Simulation summary

- Ga-Zn-O in the amorphous phase (Ga:Zn at. ratio 1:2), O atom (neighbours Ga at 1.82 Å (which has 4 O), Zn at 1.93 Å (4 O), Zn at 1.93 Å (4 O); 3.33 Å from the defect) at an O vacancy holding one H (charge +1; as H on metal; the missing O was bonded to 1 Ga and 3 Zn; nearest metals Ga at 1.8 Å, Zn at 1.9 Å, Zn at 2.4 Å, Zn at 3.0 Å and Zn at 3.2 Å): r2SCAN ΔSCF (remark: not checked against measurements; a learned potential made the glass; without the cell's charged background, about 0.2 eV higher per unit of positive charge) O 1s core-level binding energy shift relative to the O average in the defect-free film -0.16 eV
- substitutional O on the Se sublattice next to an adjacent V_Se in the same Se sublayer of unsupported monolayer 2H-MoSe<sub>2</sub>: HSE06 hybrid DFT most stable charge state for E<sub>F</sub> at midgap 0.00 e, q<sub>max</sub> (stable charge states) 0.00 e, lowest thermodynamically stable charge state -1 e